DFT results

PBEsol gives NaLiAgSb (F-43m, no. 216) a Voigt–Reuss–Hill shear modulus of 25.43 GPa, a Hill-averaged Young's modulus of 64.50 GPa, a single-crystal elastic constant C11 of 63.62 GPa, a single-crystal elastic constant C12 of 37.70 GPa, a single-crystal elastic constant C44 of 39.84 GPa and a ν (Hill average) of 0.268.